Q: What does r2SCAN give for farringtonite trimagnesium phosphate (temperature: 300 K)?
A: The median phonon mean free path for heat conduction is 27 nm, the median group velocity vg of the heat carriers is 3.6 km s⁻¹ and the median lifetime of the phonons responsible for heat conduction is 7.0 ps.

Q: What does r2SCAN give for NaSr₃BiO₆ [No. 167] (temperature: 600 K)?
A: The median phonon mean free path for heat conduction is 14 nm, the median group velocity vg of the heat carriers is 2.7 km s⁻¹ and the median lifetime of the phonons responsible for heat conduction is 4.7 ps.

Task: estimate the r2SCAN+U result for Cr₃BO₆ [No. 62] (temperature: 600 K).
Answer: median phonon mean free path for heat conduction 53 nm, median group velocity vg of the heat carriers 4.8 km s⁻¹ and median lifetime of the phonons responsible for heat conduction 9.4 ps

Task: estimate the r2SCAN result for T2-MgAl2C2 [P-3m1] (at 300 K).
Answer: median phonon mean free path for heat conduction 29 nm, median group velocity vg of the heat carriers 6.1 km s⁻¹ and median lifetime of the phonons responsible for heat conduction 4.7 ps